First-principles data

Q: What does PW91 give for the (100) surface of La2NiS4 (space group I4/mmm) (9.4 Å film) (remark: doubtful: it includes the strain energy of another functional's geometry)?
A: The specific surface energy is 0.48 J m-2.

Task: estimate the PBE+D3(BJ) result for a 2D sheet of Ti₂CO₂ (space group I4̄m2) (3 ML) (remark: doubtful).
Answer: harmonic average of the effective mass of holes over crystal directions 2.482 m0

Q: What does DFT (PBEsol) give for a (010)-oriented Cu₂Pt surface (space group P2₁/m) (5.4 Å thick film)?
A: The specific surface energy is 2.08 J m-2.

Task: estimate the MACE-MPA-0 (machine-learned potential) result for the neutral N vacancy (V_N) (next to 4 Sc and 2 Y) in AlY₃Sc₂N₆ (space group P2/m) (relative to the pure elements, supercell of 24 atoms).
Answer: formation enthalpy 3.06 eV